Calculated properties

r2SCAN+rVV10 gives a surface O atom (bonded to Si, and to Al of the adsorbate; 0.3 Å below the adsorbate-free surface's top heavy atom) beside the adsorbed product of the step O-AlMe(OiPr)* + O3 → O-Al(OiPr)(OOOMe)* (earlier: AlMe2(OiPr) monomer binds at O-H and loses Me as CH4) on α-cristobalite SiO2(101) with 4.9 single silanols per nm² (coverage 0.61 per nm²) (remark: the product may have lower forms) a r(O-Si) of 1.60 Å and an O–Al bond length to the adsorbate of 1.71 Å.